First-principles data

monoclinic KCN (Cc), at 1.5 GPa by mTASK => onset of strong absorption (10 per μm) 8.349 eV, reflectance at 589 nm 3.176 %, refractive index at 589 nm 1.434, extinction coefficient at 589 nm 0.000, refractive index at 193 nm 1.562, extinction coefficient at 193 nm 0.000; vs experiment: KCN (Fm-3m) at ambient pressure: refractive index 1.41 (single crystal, at 589 nm, 298 K)
orthorhombic GeTe5 (Cmcm) by rVV10 (remark: doubtful) => density of states within about 0.4 eV of the Fermi level 0.527 states/eV per atom
MnGe2F6 (P-1) by rev-vdW-DF2 => net magnetic moment 0.56 μB/atom
hexagonal CuMoF6 (P6_3/mmc) by HSE06 => net magnetic moment 0.12 μB/atom